Simulation summary

[PET-OMat-S (machine-learned potential)] ZrTiN [#12]: ΔHf = -1.27 eV atom⁻¹
[SevenNet-l3i5 (machine-learned potential)] CaLaAlS4 [#11]: ΔHf = -1.76 eV atom⁻¹
[HSE06+D3(BJ)] HfSeHBr [#160] (remark: doubtful: it includes the strain energy of another functional's geometry): ΔHf = -1.35 eV atom⁻¹
[MS-PBEl] In8Ga [#139] (remark: doubtful: it includes the strain energy of another functional's geometry): ΔHf = 0.01 eV atom⁻¹
[r²SCAN] Ag3Au5Sn8 [#12]: ΔHf = -0.06 eV atom⁻¹
[r²SCAN-L] CdHg6SeTeS5 [#8] (remark: doubtful: it includes the strain energy of another functional's geometry): ΔHf = -0.22 eV atom⁻¹
[r²SCAN+SOC] Cs2ThH2S4 [#2] (remark: doubtful: it includes the strain energy of another functional's geometry): ΔHf = -1.41 eV atom⁻¹
[rVV10] HfZrS2Te2 [#12]: ΔHf = -1.22 eV atom⁻¹